DFT results

Sr2VO(PO4)2 in Cc / r²SCAN+U / calculated density 4.25 g/cm3 / E_compound − E_competing phases -20 meV per atom
ZnV3O7 in Pnma / r²SCAN+U / calculated density 4.09 g/cm3 / E_compound − E_competing phases 37 meV per atom
anti-Ruddlesden-Popper Ca4Sb2O in I4/mmm / r²SCAN+rVV10 / calculated density 3.95 g/cm3 / E_coh 4.35 eV per atom
SmTl in P4/mmm / r²SCAN+rVV10 / calculated density 10.62 g/cm3 / E_compound − E_competing phases -19 meV per atom / electronic density of states at the Fermi level N(EF) 0.58 per eV per atom
Ruddlesden–Popper Cs2PbBr4 / r²SCAN+rVV10 / calculated density 4.29 g/cm3 / E_compound − E_competing phases 37 meV per atom / E_coh 3.13 eV per atom
Ca2NdNbO6 in Pc / DFT-r2SCAN / calculated density 5.12 g/cm3 / E_compound − E_competing phases -4 meV per atom
B2 MnNi in Pm-3m / DFT-r2SCAN / calculated density 7.58 g/cm3 / E_compound − E_competing phases -66 meV per atom / E_coh 4.22 eV per atom / electronic density of states at the Fermi level N(EF) 0.50 per eV per atom
CaFeOSe in Cmc21 / DFT-r2SCAN / calculated density 4.22 g/cm3 / E_compound − E_competing phases 45 meV per atom / E_coh 4.86 eV per atom
Cr5B3 in I4/mcm / DFT-PBEsol / calculated density 6.80 g/cm3 / E_compound − E_competing phases -4 meV per atom / electronic density of states at the Fermi level N(EF) 0.75 per eV per atom
L21 Fe2TiGa / DFT-r2SCAN / calculated density 7.19 g/cm3 / E_compound − E_competing phases 103 meV per atom / E_coh 4.40 eV per atom / electronic density of states at the Fermi level N(EF) 1.41 per eV per atom
Ca5Al2Sb6 in Pbam / r²SCAN+rVV10 / calculated density 4.35 g/cm3 / E_compound − E_competing phases -20 meV per atom / E_coh 3.66 eV per atom; vs experiment: density 4.26 g/cm³ (Ca5Ga2As6 type, single crystal, directly measured density, not X-ray)
Cu2GeTe2Se in Imm2 / DFT-r2SCAN / calculated density 5.86 g/cm3 / E_compound − E_competing phases 30 meV per atom / electronic density of states at the Fermi level N(EF) 0.21 per eV per atom
Zr6PdZn in I4/mmm / DFT-r2SCAN / calculated density 7.14 g/cm3 / E_compound − E_competing phases 31 meV per atom / E_coh 5.20 eV per atom / electronic density of states at the Fermi level N(EF) 0.59 per eV per atom
Cu2HgSe2S in Cmc21 / DFT-r2SCAN / calculated density 6.58 g/cm3 / E_compound − E_competing phases 64 meV per atom / E_coh 2.90 eV per atom / electronic density of states at the Fermi level N(EF) 0.64 per eV per atom
ordered ZnTe0.2Se0.8 in P3m1 / r²SCAN+rVV10 / calculated density 5.43 g/cm3 / E_compound − E_competing phases 24 meV per atom / E_coh 2.92 eV per atom
Hf2Ta2C3 in C2/m / DFT-r2SCAN / calculated density 13.48 g/cm3 / E_compound − E_competing phases 39 meV per atom / E_coh 8.24 eV per atom / electronic density of states at the Fermi level N(EF) 0.28 per eV per atom